DFT results

formula; symmetry; case; method; remark; result; lab value
HfMo4CN4; Imm2, no. 44; -; PET-MAD-S 1.6 (machine-learned potential); -; min. optical phonon freq. at Γ (imag. as negative) -99.32 cm-1; -
Be2YN2Cl; P-6m2, no. 187; (0001) plane strained biaxially by -1.6%; GLLB-SC; -; electron effective mass 1.09 m0; -
chromium phosphorus tetrasulfide; -; free-standing 2D crystal; PBEsol; -; ΔHf -0.46 eV/atom; -
BiSbSe3; Cc, no. 9; (100) plane strained biaxially by -2%; PET-OMAD-S (machine-learned potential); doubtful: it relaxed to a cell whose proportions differ from the given one's by over 8%; "strain energy per atom 4.113 meV per atom; mean in-plane stress σ∥ (positive = tensile) -1.266 GPa"; -
calcium digermanide; P6_3mc, no. 186; (0001) plane strained biaxially by +1%; PBE; -; average volume per atom 24.5 Å³ per atom; -
titanium; Fm-3m, no. 225; -; EAM (force field); -; "Voigt–Reuss–Hill shear modulus 34.03 GPa; Young's modulus (Voigt–Reuss–Hill average) 91.55 GPa; single-crystal elastic constant C11 119.9 GPa; single-crystal elastic constant C12 87.83 GPa; single-crystal elastic constant C44 56.00 GPa; Poisson's ratio (Voigt–Reuss–Hill average) 0.345"; "Ti (alpha, hcp, P63/mmc): Poisson's ratio 0.33 (commercially pure); Ti (hcp, P63/mmc): Young's modulus 117 GPa; Ti (α (hcp), P63/mmc): shear modulus 42 GPa (polycrystal, 298 K)"
CsHgIBr2; P4/mmm, no. 123; -; PET-OMAD-S (machine-learned potential); -; ΔHf -1.05 eV/atom; -
K2SbNbO6; P4/mmm, no. 123; -; PBEsol; -; average volume per atom 12.6 Å³ per atom; -
NbSn; P63mc; -; PBEsol; -; DOS within ~0.2 eV of EF 1.374 states/eV per atom; -
In2Al3As4Sb; R3m, no. 160; -0.8% [11-20] uniaxial strain; PBEsol; -; average volume per atom 26.1 Å³ per atom; -
YGa2N3; P-3m1, no. 164; -; PET-MAD-S 1.6 (machine-learned potential); -; average volume per atom 11.0 Å³ per atom; -
Co2NiAl; P-6m2, no. 187; -; EAM (force field); doubtful: it relaxed to a cell whose proportions differ from the given one's by over 8%; bulk elastic modulus 120 GPa; -